Simulation summary

crystal  space group  method  remark  result
FeTa2O6 (ferrous tantalate)  C2/m  SOGGA  doubtful: it includes the strain energy of another functional's geometry  formation energy -2.3 eV atom⁻¹
Cu4In5Sn3  I-42m  PBEsol  -  mean atomic volume 21 Å³ per atom